Computed values

| Crystal | Symmetry | Functional | Remark | Result |
|---|---|---|---|---|
| VTaNbC3 | P4mm | DFT-PBEsol | - | C33 677.0 GPa; C44 173.7 GPa; Hill-averaged Poisson ratio 0.229; polycrystalline longitudinal elastic wave velocity vl 7.930 km s⁻¹; polycrystalline transverse sound velocity 4.700 km s⁻¹; elastic-constant Debye temperature TD 711.3 K |
| BaCdSn | P6_3mc | DFT-PBEsol | doubtful | c lattice constant 8.372 Å |